r2SCAN+rVV10 run on m-HfO₂ (010) slab in vacuum (P21/c, 6 cation layers), with 1 NH in place of 1 O per face in a 26 Å² surface unit cell (remark: not checked against measurements) finished: mid-film cation–anion polar displacement (in-plane magnitude) = 0.053 Å, magnitude of the out-of-plane cation–anion polar displacement at the film center = 0.000 Å